We ran r²SCAN+rVV10 on a-SbSeS (atomic ratio Sb:Se:S = 40:47:13) (remark: a learned potential made the glass; its conductivities tend to be high) and found that its Cahill-Pohl minimum thermal conductivity at 300 K is 0.27 W/(m K), its Cahill-Pohl minimum thermal conductivity at high temperature is 0.28 W/(m K), its longitudinal speed of sound is 2.31 km/s and its transverse speed of sound is 1.24 km/s.
We ran r²SCAN+rVV10 on a-SiB₀.₆₆₇ (mass density 2.215 g cm⁻³) (remark: a learned potential made the glass) and found that its pressure is -4.5 GPa.
We ran r²SCAN+rVV10 on a-Al–Si–Hf–Zr–O (24.3 at.% Al, 6 at.% Si, 3.7 at.% Hf, 3.4 at.% Zr and 62.6 at.% O) (remark: a learned potential made the glass) and found that its Cahill-Pohl minimum thermal conductivity at 300 K is 1.3 W/(m K), its Cahill-Pohl minimum thermal conductivity at high temperature is 1.5 W/(m K), its longitudinal speed of sound is 6.78 km/s and its transverse speed of sound is 3.67 km/s.
When amorphous Ta76Y13Hf11 oxide is calculated with r2SCAN meta-GGA (remark: a learned potential made the glass), the static dielectric constant is 18.134.